First-principles data

rVV10 predicts that a Cl substitutional on Se in GeSe2 (#12) (on 1 of 24 sublattice sites) has a computed widest band gap in the vicinity of the Fermi level of 0.291 eV and a computed HOMO-LUMO energy gap ΔEHL of 0.000 eV. Experimentally, undoped GeSe2 (amorphous) has an optical gap of 2.25 eV.
mBJ predicts that a neutral As-on-P antisite (site 3 of 3) in In6P5As (C2) (36-atom cell) has a computed widest band gap in the vicinity of the Fermi level of 1.327 eV and a computed HOMO-LUMO energy gap ΔEHL of 1.327 eV.